orthorhombic F$_4$InSc(010) surface (#63) / r²SCAN / surface energy γ: 0.24 J m⁻²